Calculated properties

Calculations on trigonal Li3LaP2 (lithium lanthanum phosphide) [P-3m1, trigonal] (gap: G0W0, wavelength: 589, thickness: 500) with r2SCAN with independent particles and G0W0's gap, where absorption reaches 1 per μm (remark: by direct transitions alone, 0.51 eV above the indirect gap) yield a photon energy at which absorption reaches 1 per μm of 1.55 eV.